rutile SnO2 (space group P42/mnm, #136), Ru replacing Sn (Ru_Sn), charge state 0, spin S = 1, roughly D2h local symmetry by r2SCAN on HSE06 geometries => spin population summed over all O atoms 0.51 electrons, spin population summed over all Ru atoms 1.49 electrons, spin population summed over all Sn atoms 0.00 electrons
α-quartz SiO2 (space group P3221, #154), Pb replacing Si (Pb_Si), defect charge -1, electron spin 1/2, point symmetry ~C1 by HSE06 => spin population summed over all O atoms 0.66 electrons, spin population summed over all Pb atoms 0.33 electrons, spin population summed over all Si atoms 0.01 electrons